| compound | symmetry | system | functional | surface energy per unit area [J m⁻²] |
|---|---|---|---|---|
| Rb4OBr2 (001) | I4/mmm, #139 | 8.5 Å thick film | MACE-MPA-0 (machine-learned potential) | 0.1 |
| Pd3Bi | Pmma | (100) surface, 11.7 Å film | MACE-MPA-0 (machine-learned potential) | 0.9 |